According to DFT-HSE06, Cs₂SrMgI₆ (Fm3̄m, #225) has a computed direct gap Eg^dir of 4.01 eV, a computed band gap with SOC of 3.78 eV and a computed direct gap Eg,dir with spin-orbit coupling included of 3.78 eV.